{"compound": "Ca6GaN5", "space_group": "P63/mcm", "method": "r2SCAN+D3(BJ)", "formation energy from the elements [eV/atom]": -1.0}
{"compound": "Ga3SbAs2", "space_group": "P3m1", "method": "MACE-MPA-0 (machine-learned potential)", "B0 [GPa]": 52}